We ran r²SCAN on the Mössbauer signal from 193Ir nuclei in NiIr (C2/m) and found that its quadrupole splitting (Ir) is 0.99 mm/s, its field gradient Vzz (Ir) is 6.33 ×10²¹ V/m² and its field gradient's asymmetry (Ir) is 0.33. We ran DD-RSH-CAM on an Al(Zn) center in ZnRh2Se4 (Fd-3m) and found that its transition level above valence band (+1/0) is 1.27 eV and its transition level below conduction band (+1/0) is 0.08 eV. We ran r²SCAN on Ba4Sr2Ca5 (C2/m) and found that its net magnetic moment is 0.00 μB/atom. When La3Mn4Sn4 (Immm) is calculated with r2SCAN with spin–orbit coupling, the orbital moments (spins along c, Mn) is 0.009 μB and the orbital moments (spins along b, Mn) is 0.011 μB.